First-principles data

When A15 trimolybdenum silicide is calculated with DFT-LDA, the calculated band gap is 0.00 eV. In the lab, it shows a band gap of 0 eV (a metal, no gap).